{"formula": "baddeleyite (ZrO2)", "case": "Si_{Zr}-C_{O} associate, charge -1, spin 1/2, on the O site with 4 Zr at a mean 2.21 Å, about C1 symmetry, nucleus: Zr with 6 O at 2.03 to 2.35 Å and 1 C at 2.35 Å, 2.35 Å from the atom with the most spin", "xc": "HSE", "remark": "this charge is never the stable one", "f-orbital spin population in the atom's PAW sphere [electrons]": 0.001}